DFT results

compound; space group; functional; theoretical band gap [eV]; experimental value
Tl2Hg2CdTe4; C2/c; r2SCAN+rVV10; 1.25; -
TlLaSe2; P-3m1; hybrid DFT (HSE06); 1.47; -
CsYS4; P4/nbm; hybrid DFT (HSE06); 2.01; -
alpha-B2O3; P3121; DFT (r2SCAN); 7.35; band gap 9.0 eV (α, hexagonal)
ReNCl5; P-1; r2SCAN+rVV10; 0.14; -
K3La2Sb3; Cmcm; hybrid DFT (HSE06); 0.85; -
TiBeAs; P4/nmm; DFT (r2SCAN); 0.00; -
AlB2-type CaGa2; P6/mmm; DFT (r2SCAN); 0.00; -
C5H10PN; Pm; r2SCAN+D4; 4.30; -
CaTi(BO3)2; R-3; DFT (r2SCAN); 3.56; -
KTl2CrCl6; R-3; DFT (r2SCAN); 2.29; -
BaLa2O4; R-3m; r2SCAN+rVV10; 3.37; -
TlAgS; P4/nmm; hybrid DFT (HSE06); 1.14; -
MoSb2O6; Fmm2; hybrid DFT (HSE06); 3.08; -
Rb2KLuBr6; P21/c; hybrid DFT (HSE06); 5.59; -
NaLuO2; C2/m; DFT (r2SCAN); 4.49; -
K3As7; P-3; hybrid DFT (HSE06); 2.35; -
Lu2CuTiO6; Pmc21; r2SCAN+U; 1.48; -
Cs2Zn3TeS3; Cm; hybrid DFT (HSE06); 3.48; -
KZnSb; P-6m2; DFT (r2SCAN); 0.88; -
La2ScCl9; P63; hybrid DFT (HSE06); 5.52; -
BaSc2S4; Cmcm; hybrid DFT (HSE06); 1.75; -
YI3; R-3; hybrid DFT (HSE06); 3.79; -
KCdMn2O8; R-3; hybrid DFT (HSE06); 0.00; -